DFT results

the selenium impurity replacing germanium at site 1, surrounded by 5 Ti and 1 Ge, inside the amorphous Ti0.50(Si,Ge)0.50 film contacting Si0.5Ge0.5 (wide sample 3) was studied in r2SCAN (VASP, unrelaxed), where its segregation energy with respect to a bulk site equals -2.95 eV and its change in electron Schottky barrier height equals -0.026 eV. Within HSE06 with spin–orbit coupling, Sn for Si in plane 2 (site 2, with 1 Hf and 4 Si as neighbours) at a contact of amorphous Hf0.50Si0.50 on Si, sample 3 is found to have a segregation energy with respect to a bulk site of -0.222 eV and a change in electron Schottky barrier height of 0.132 eV.